Q: What does r²SCAN+U give for Mo2FeO4 in I4_1/amd?
A: The calculated band gap E_g is 2.58 eV.

Q: What does r²SCAN give for tantalum(V) oxide in I4_1/amd (non-spin-polarized)?
A: The calculated band gap E_g is 2.82 eV.
Measurements on Ta2O5 (phase not stated) find a band gap of 4.2 eV (300 K).

Q: What does PBEsol give for In2B in P-1?
A: The calculated band gap E_g is 0.00 eV.

Task: estimate the r²SCAN result for AlScMg3N4 in C2/c.
Answer: calculated band gap E_g 1.66 eV

Task: estimate the HSE06 result for AlNaGe3O8 in R-3m.
Answer: calculated band gap E_g 4.66 eV

Task: estimate the r²SCAN+U result for Mn2CaF6 in C2/c.
Answer: calculated band gap E_g 4.31 eV

Task: estimate the r²SCAN+rVV10 result for Ge2TeS6 in Cc.
Answer: calculated band gap E_g 1.65 eV

Q: What does r²SCAN give for GaSrS3 in P-1?
A: The calculated band gap E_g is 2.66 eV.

Q: What does HSE06 give for PbGe2O6 in P2_12_12?
A: The calculated band gap E_g is 1.88 eV.

Q: What does r²SCAN+U give for Nb2TiO4 in P1?
A: The calculated band gap E_g is 0.00 eV.

Task: estimate the r²SCAN result for Mo3Ti7Sc2N15 in C2/m (non-spin-polarized).
Answer: calculated band gap E_g 0.00 eV

Q: What does r²SCAN+rVV10 give for LiAl(CO3)2·10H2O in P-1?
A: The calculated band gap E_g is 5.72 eV.